[WC] ZnMg2CdSe4 [No. 111]: transverse speed of sound in a polycrystal = 1.940 km/s, elastic Debye temperature = 218.6 K
[MACE-MPA-0+D3(BJ) (machine-learned potential)] In2CdSeS3 [No. 1]: transverse speed of sound in a polycrystal = 1.953 km/s, elastic Debye temperature = 218.2 K